Computed values

With r2SCAN, we obtain for Zr5Cu4Al (P4/mmm) a R(450 nm) of 48 %, a R(550 nm) of 52 %, a R(633 nm) of 55 % and a R(650 nm) of 55 %. With r2SCAN, we obtain for WCrMnGa (F-43m) a W magnetic moment of -0.55 Bohr magnetons, a Cr magnetic moment of 1.50 Bohr magnetons, a Mn magnetic moment of 1.19 Bohr magnetons and a Ga magnetic moment of -0.03 Bohr magnetons.